DFT results

SrMnI4 (strontium manganese iodide) (space group C2/m, monoclinic) by HSE06 -> calculated least direct gap 3.85 eV, calculated band gap with spin-orbit coupling 3.68 eV
H1 Pb1 Rb2 Sb1 (space group P21/m, monoclinic) by r2SCAN+rVV10 -> energy of formation -0.3 eV/atom